{"compound": "SiH3OH_ads on molybdenum (321)", "method": "detailed balance with unit sticking on rev-vdW-DF2", "remark": "this method missed its lab check on binding energies; some starts fell apart, so it may be short-lived", "log10 of the desorption rate constant in s⁻¹ (200 °C)": -7.4, "log10 of the desorption rate constant in s⁻¹ (300 °C)": -3.0, "log10 of the desorption rate constant in s⁻¹ (400 °C)": 0.0}
{"compound": "RhCl3 adsorbate on Rh(111)", "method": "detailed balance with unit sticking on r2SCAN+rVV10//rev-vdW-DF2", "remark": "the same calculation in rev-vdW-DF2 missed its lab check on binding energies; some starts fell apart, so it may be short-lived; the slab's lower magnetic state isn't used", "log10 of the desorption rate constant in s⁻¹ (200 °C)": -38.2, "log10 of the desorption rate constant in s⁻¹ (300 °C)": -28.5, "log10 of the desorption rate constant in s⁻¹ (400 °C)": -21.7}
{"compound": "(CH3)2NNH2 adsorbed on the Hf/N-terminated HfN(100) surface", "method": "detailed balance with unit sticking on optB88-vdW//rev-vdW-DF2", "remark": "the same calculation in rev-vdW-DF2 missed its lab check on binding energies; the program warned about an electronic state", "log10 of the desorption rate constant in s⁻¹ (200 °C)": 2.3, "log10 of the desorption rate constant in s⁻¹ (300 °C)": 5.0, "log10 of the desorption rate constant in s⁻¹ (400 °C)": 6.8}
{"compound": "SiO adsorbed on δ-Ni2Si(100) (b < a < c setting) with Ni termination", "method": "detailed balance with unit sticking on optB88-vdW//rev-vdW-DF2", "remark": "the same calculation in rev-vdW-DF2 missed its lab check on binding energies", "log10 of the desorption rate constant in s⁻¹ (200 °C)": -7.6, "log10 of the desorption rate constant in s⁻¹ (300 °C)": -3.4, "log10 of the desorption rate constant in s⁻¹ (400 °C)": -0.5}